Simulation summary

formula; space group; system; functional; remark; result
KAlSeTe; P222₁; -; r²SCAN; -; "orientationally averaged effective hole mass (harmonic average) 0.591 mₑ; ΔE vs. I212121 order -5.535 meV per atom"
Ta₄Fe₂NiPdSn₄; I4̄; -; r2SCAN+rVV10; -; orientationally averaged effective hole mass (harmonic average) 1.292 mₑ
Mg4SSe2Te; Ama2; -; DFT-LDA; -; "orientationally averaged effective hole mass (harmonic average) 0.490 mₑ; ΔE vs. I4̄2m order 13.69 meV per atom"
BeCdHgSe3; P3m1; -0.5% biaxial strain in the (0001) plane; GGA-PBEsol; doubtful: the gap is so narrow that the bands may be inverted; orientationally averaged effective hole mass (harmonic average) 0.096 mₑ
Mg3ZnTi2Si2O12; P1; -; GGA-PBEsol; doubtful; orientationally averaged effective hole mass (harmonic average) 4.557 mₑ
CsAlAsH; P3m1; (0001)-plane biaxial strain: +0.8%; DFT-LDA; -; "orientationally averaged effective hole mass (harmonic average) 1.160 mₑ; elastic strain energy 0.739 meV per atom; half-trace of the in-plane stress tensor (compression negative) 0.734 GPa"
thallium nitrite; P3₁21; (0001)-plane biaxial strain: +2.4%; GGA-PBEsol; doubtful; orientationally averaged effective hole mass (harmonic average) 1.462 mₑ
BeTiIrAl; F4̄3m; -; r²SCAN; -; "orientationally averaged effective hole mass (harmonic average) 0.577 mₑ; Voigt–Reuss–Hill shear modulus 78.88 GPa; aggregate Young's modulus Y (VRH) 208.0 GPa; second-order elastic constant C11 235.5 GPa; second-order elastic constant C12 169.3 GPa"
C₄H₁₆Cl₆N₂Pt; Immm; -2.4% [100] uniaxial strain; rVV10; doubtful; orientationally averaged effective hole mass (harmonic average) 4.976 mₑ
Na₂Li₂HfS₂O₂; C2/m; -; TASK; -; orientationally averaged effective hole mass (harmonic average) 0.687 mₑ
GeBi2Sb2S7; P-3m1; -; r2SCAN+rVV10; -; orientationally averaged effective hole mass (harmonic average) 0.677 mₑ
CH₇N₇O₄; Pc; under an applied pressure of 1 GPa; r2SCAN+D3(BJ); doubtful; orientationally averaged effective hole mass (harmonic average) 4.318 mₑ
SiP2O6F2; P-3; -1.5% biaxial strain in the (0001) plane; r2SCAN+D3(BJ); doubtful; orientationally averaged effective hole mass (harmonic average) 2.788 mₑ
AuRhSe₂; P6₃/mmc; -; r²SCAN; -; "orientationally averaged effective hole mass (harmonic average) 1.012 mₑ; Voigt–Reuss–Hill shear modulus 27.21 GPa; aggregate Young's modulus Y (VRH) 74.50 GPa; second-order elastic constant C11 121.2 GPa; second-order elastic constant C12 51.99 GPa; second-order elastic constant C13 76.50 GPa"
InGa4AlP6; Pmm2; +3% uniaxial strain along [001]; GGA-PBEsol; -; "orientationally averaged effective hole mass (harmonic average) 0.231 mₑ; elastic strain energy 5.145 meV per atom; stress along the uniaxial loading direction (positive for tension) 2.755 GPa"
LiSeO2F; P21/m; -; r²SCAN; -; orientationally averaged effective hole mass (harmonic average) 3.316 mₑ
ZnMn2TiO6; R3; -; r2SCAN+rVV10; doubtful; orientationally averaged effective hole mass (harmonic average) 2.618 mₑ
C₂As₂F₁₂N₂Te₄; P2₁/c; under an applied pressure of 1 GPa; HISS; doubtful; orientationally averaged effective hole mass (harmonic average) 3.631 mₑ
MnSnCl₆; P312; -; mTASK; "not the ground state; doubtful"; orientationally averaged effective hole mass (harmonic average) 1.089 mₑ
ZnAs₂Te; R3m; (0001)-plane biaxial strain: +0.5%; rev-vdW-DF2; -; "orientationally averaged effective hole mass (harmonic average) 0.238 mₑ; elastic strain energy 0.353 meV per atom; half-trace of the in-plane stress tensor (compression negative) 0.502 GPa"
LaSeBr; Pnma; -; GGA-PBEsol; -; orientationally averaged effective hole mass (harmonic average) 0.544 mₑ
KAlS₂; C2; -; mBEEF; doubtful; orientationally averaged effective hole mass (harmonic average) 2.714 mₑ
C₂H₉N₄O₄P; Cc; under an applied pressure of 1 GPa; rVV10; doubtful; orientationally averaged effective hole mass (harmonic average) 4.488 mₑ
MgSc₂SiO₆; P6̄m2; -; optPBE-vdW; -; orientationally averaged effective hole mass (harmonic average) 1.941 mₑ